| compound | symmetry | case | method | remark | mean atomic volume [Å³/atom] |
|---|---|---|---|---|---|
| Ti4GaCuZn6 | P2/m | 1 + 1 superlattice | PBEsol | - | 14.3 |
| Al₂Ru₃W | Cmmm | - | PET-MAD-S 1.6 (machine-learned potential) | - | 13.9 |
| IrFe₃Ti₂Hf₂ | P4mm | superlattice with 2/2 periodicity | LDA | doubtful | 13.8 |
| Ba₂SbSnAs | P2₁/m | - | SevenNet-0 (machine-learned potential) | - | 40.2 |
| Hf4Ga2BC | R3m | 2 + 2 superlattice | PBEsol | - | 16.5 |
| Ni₂Co₂ZrMg | Imm2 | superlattice with 1/1 periodicity | rVV10 | - | 13.6 |
| AgCuCe₂O₂S₂ | P2₁/m | superlattice with 2/2 periodicity | MACE-MPA-0 (machine-learned potential) | - | 17.2 |
| MgSrBa₂S₄ | P2/m | - | PBEsol | - | 26.9 |
| Co₂La₂Si₃Ge₃ | Pmn2₁ | superlattice with 2/2 periodicity | r²SCAN | - | 17.6 |
| RhCaGeN | P4/nmm | - | r²SCAN | - | 16.5 |
| GaAlNb₂ | P2/c | superlattice with 2/2 periodicity | PBEsol | - | 16.4 |
| Zn₃CoMg₂ | R-3m | - | PBEsol | - | 14.7 |